Calculated properties

When Ba3Al2UO8 (space group P-3m1) is calculated with r2SCAN+U, the electron effective mass is 38.00 mₑ.

When Ga4PdSr (space group Cmcm, No. 63) is calculated with r2SCAN meta-GGA, the average volume per atom is 20 Å3/atom.

We ran r2SCAN+U+rVV10 shifted to the HSE06 gap on Cs2CdMnCl6 (space group Fm-3m) and found that its long-wavelength index of refraction is 1.80, its high-frequency dielectric constant is 3.25, its refractive index at 589 nm is 1.84, its Abbe number is 33, its absorption threshold for vertical transitions at α = 1 μm⁻¹ is 4.52 eV and its calculated E_onset − Eg is 1.19 eV.

We ran r2SCAN+U shifted to the HSE06 gap on Na3CeY2O6 (space group C2/m) and found that its long-wavelength index of refraction is 1.82, its high-frequency dielectric constant is 3.30, its refractive index at 589 nm is 1.85, its birefringence Δn at long wavelengths is 0.099, its birefringence Δn at 589 nm is 0.109 and its Abbe number is 32.

When NaInHfCl6 (space group P-31c) is calculated with r2SCAN+rVV10, the E_hull is 33 meV atom⁻¹, the atomization energy per atom is 3.96 eV atom⁻¹, the ρ is 3.36 g/cm^3 and the spin-orbit-corrected formation energy per atom is -1.916 eV atom⁻¹.

When SrSn2Sb (space group P4/mmm) is calculated with r2SCAN+rVV10, the ρ × λ (worst axis) is 14.3 ×10⁻¹⁶ Ω m².

We ran r2SCAN meta-GGA on LaGaN (space group Cmcm) and found that its average volume per atom is 18 Å3/atom.

We ran r2SCAN meta-GGA on SnIn5SrBa4 (space group P-6m2, No. 187) and found that its volume-normalized absorption cross section of a small nanosphere in water (400–700 nm) is 17 μm²/μm³ and its volume-normalized absorption cross section of a small nanosphere in water (700–1350 nm) is 4.5 μm²/μm³.

When Mo2Y5C7 (space group Cmmm, No. 65) is calculated with r2SCAN meta-GGA, the E_f is -0.5 eV atom⁻¹.

We ran r2SCAN+rVV10 on Co3NiSe8 (space group C2/m, No. 12) and found that its C11 is 56.3 GPa, its C12 is 38.5 GPa, its C13 is 38.5 GPa, its C22 is 141 GPa, its C23 is 79.7 GPa and its C33 is 141 GPa.

We ran r2SCAN meta-GGA on Sc6As3P2S (space group C2/m) and found that its average volume per atom is 19 Å3/atom.

We ran r2SCAN+rVV10 on VTc2O9 (space group Cmc21) and found that its mh* (DOS) is 18 mₑ, its effective density of states in the valence band at 300 K is 1.8e+21 per cm³ and its valence-band separation Ev1 − Ev2 within the VBM spin channel is 0.00 eV.

We ran r2SCAN meta-GGA on ZrRhAl (space group P-62m) and found that its K0 is 159 GPa.

When Li4Ba3P4 (space group Immm) is calculated with HSE06 hybrid DFT, the calculated direct band gap is 0.98 eV and the calculated band gap with SOC is 0.97 eV.

We ran r2SCAN+U on CoAg7F12 (space group P-1, No. 2) and found that its fully spin-polarised energy range at the top of the valence band is 0.06 eV and its absolute difference between majority- and minority-spin CBM energies is 0.51 eV.

We ran r2SCAN meta-GGA on Ga16Ru7Zr6 (space group Fm-3m, No. 225) and found that its volume-normalized absorption cross section of a small nanosphere in water (400–700 nm) is 20 μm²/μm³ and its volume-normalized absorption cross section of a small nanosphere in water (700–1350 nm) is 4.9 μm²/μm³.